Simulation summary

Task: estimate the PBEsol result for a neutral aluminum-on-gallium antisite (AlGa) (site 1 of 3) in ordered Ga0.75Al0.25As (space group P3m1) (32-atom supercell, elemental reference states) (remark: doubtful).
Answer: defect formation enthalpy ΔH_f -0.25 eV

Q: What does r2SCAN give for ordered Ge1.5Si1.5N4 (space group Cc)?
A: The calculated widest DOS gap near the Fermi level E_F is 3.900 eV and the calculated HOMO-LUMO gap is 3.900 eV.

Q: What does PBEsol give for a neutral S vacancy in Pb2CdS2Se (space group P-3m1) (24-atom cell)?
A: The mean outward relaxation of the nearest neighbours around the defect is -0.004 Å and the greatest distance moved by any host atom is 0.185 Å.

Task: estimate the PBEsol result for a (001) film of Cu (about 7 Å thick).
Answer: E_vac − E_F 4.68 eV

Task: estimate the PBEsol+D3(BJ) result for a sheet of Sb2Se3 (space group Pnma) (2 layers).
Answer: CBM depth below vacuum 4.32 eV
Experimentally, Sb2Se3 (Pnma) has an electron affinity of 4.15 eV.

Q: What does r2SCAN give for Sc3GaB5Al3N12 (space group P31m)?
A: The density is 3.716 g/cm3, the average nearest-neighbor distance is 1.698 Å, the unit-cell edge length a is 5.168 Å, the length of lattice vector c is 9.807 Å, the avg. distance from Ga to its 4 NNs is 1.993 Å and the avg. distance from B to its 4 NNs is 1.702 Å.

Q: What does HSE06@PBE give for a (100)-oriented surface of LaBiOSe2 (space group P4/nmm) (8.2 Å thin film)?
A: The calculated lowest direct band-gap energy E_dir is 1.517 eV.

Q: What does r2SCAN give for a (10-10)-oriented surface of wurtzite CdSe (7.6 Å thin film)?
A: The CBM depth below vacuum is 4.22 eV.
When CdSe (hexagonal, P63mc) is measured, the electron affinity is 4.95 eV.

Task: estimate the PET-OMat-S (machine-learned potential) result for Si3GeC2 (space group Pm).
Answer: incompressibility 134 GPa

Q: What does PBEsol give for N substituting for O (next to 1 Mo) in WMoO6 (space group P4/nmm) (1 in 24)?
A: The unit-cell edge length a is 5.303 Å, the length of lattice vector c is 7.970 Å, the average distance from the impurity site to its closest neighbour is 1.716 Å and the volumetric strain based on volume per atom is 0.485 %.

Task: estimate the PBE result for a (100)-oriented surface of IrCuAl4 (space group I422) (12.2 Å thin film).
Answer: E_vac − E_F 4.25 eV

Task: estimate the PBEsol result for antimony at the silicon position (SbSi) (5-fold site) in LaRhSi3 (space group I4mm) (substitution level 1/15).
Answer: unit-cell edge length a 4.287 Å, length of lattice vector c 9.826 Å, ⟨d⟩ from the doped site to its 5 NNs 2.742 Å and volumetric strain based on volume per atom 2.623 %

Task: estimate the PBEsol result for CoNiPt6Si8 (space group Cm).
Answer: formation energy from the elements -0.72 eV/atom

Q: What does PBEsol give for a neutral Zr vacancy in ZrTiWSi6 (space group P2) (36-atom cell, from the pure elements)?
A: The defect formation enthalpy ΔH_f is 3.91 eV.

Task: estimate the PET-MAD-S 1.6+D3(BJ) (machine-learned potential) result for Ba4Zr3TiO12 (space group Im-3m).
Answer: mixing energy relative to BaTiO3 and BaZrO3 in the Pm-3m structure 8.255 meV/atom

Task: estimate the PBEsol result for a neutral gallium vacancy (VGa) (site 2 of 3) in ordered In0.5Ga1.5O3 (space group R3) (40-atom supercell) (remark: doubtful).
Answer: cell spin magnetic moment 3 μ_B

Task: estimate the LDA result for a freestanding sheet of WSSe (space group P-3m1) (4 ML).
Answer: CBM depth below vacuum 3.60 eV

Q: What does r2SCAN give for a freestanding sheet of TaMoSe4 (space group C2/m) (layer count 1)?
A: The E_vac − E_F is 5.55 eV.

Q: What does PBE+D3 give for the (110) surface of ZnCl2 (space group I-42d) (9.7 Å film)?
A: The CBM depth below vacuum is 3.85 eV.

Task: estimate the PBEsol result for a (001)-oriented surface of KF (space group Fm-3m) (5.3 Å thin film).
Answer: E_surf 0.19 J m-2

Task: estimate the PBE result for Ge substituting for In (site 1 of 2) in InGaAlN3 (space group Cm) (1 in 6).
Answer: substitution energy E_sub 0.33 eV

Q: What does PW91 give for a (010)-oriented surface of B27 TiSi (3.6 Å thin film)?
A: The electronic density of states near the Fermi level (within about 0.2 eV) is 0.853 states/eV per atom.

Task: estimate the r2SCAN result for a (100)-oriented surface of laurionite-type HPbOBr (10.9 Å thin film).
Answer: geometric slab thickness excluding atomic radii 9.950 Å and min. internuclear distance 0.969 Å

Task: estimate the PBE result for Al substituting for Si in fluorite-type CoSi2 (space group Fm-3m) (1 in 16).
Answer: electronic density of states near the Fermi level (within about 0.4 eV) 0.395 states/eV per atom

Q: What does r²SCAN+D3(BJ) give for a freestanding sheet of Bi5SbTe9 (space group Cm) (2 ML)?
A: The cleavage energy is 0.31 J m-2.

Task: estimate the PBE+D3(BJ) result for a neutral Te-on-S antisite (3-fold site) in a sheet of GeSb2S2Te2 (28-atom cell).
Answer: calculated widest DOS gap near the Fermi level E_F 0.277 eV and calculated HOMO-LUMO gap 0.277 eV

Q: What does BLYP give for a (010)-oriented surface of NbW (space group Cmmm) (9.1 Å thin film)?
A: The electronic density of states near the Fermi level (within about 0.2 eV) is 0.909 states/eV per atom.

Q: What does PBE give for a neutral niobium-on-tantalum antisite (NbTa) in TaNbO5 (space group Pm) (28-atom supercell, elemental reference states) (remark: doubtful)?
A: The defect formation enthalpy ΔH_f is 0.58 eV.

Task: estimate the PET-OMat-S (machine-learned potential) result for phosphorus at the carbon position (PC) in NbMoCN (space group P6_3mc) (substitution level 1/8).
Answer: substitution energy E_sub 0.79 eV

Q: What does PBE give for a (11-20)-oriented surface of Ge2SbAuTe5 (space group P3m1) (6.3 Å thin film) (remark: doubtful)?
A: The electronic density of states near the Fermi level (within about 0.2 eV) is 0.254 states/eV per atom.

Task: estimate the LDA result for boron at the carbon position (BC) (site 6 of 6) in SnSi5C6 (space group P3m1) (substitution level 1/24) (remark: doubtful).
Answer: cell spin magnetic moment 0.245 μ_B and largest atomic spin magnetic moment 0.038 μ_B

Task: estimate the PBEsol result for the (110) surface of Ni (space group Fm-3m) (6.1 Å film).
Answer: E_vac − E_F 4.65 eV
In the lab, the (110) surface of Ni (Fm-3m) shows a work function of 5.04 eV (fcc, single crystal, (110) face, photoemission).